Simulation summary

Task: estimate the r²SCAN shifted to the HSE06 gap result for Li₃Pb₂US₆ in C2/m.
Answer: refractive index at 589 nm (nearly perpendicular to the ab plane) 2.67, refractive index at 589 nm (at 8° from a) 2.89 and refractive index at 589 nm (along b) 2.94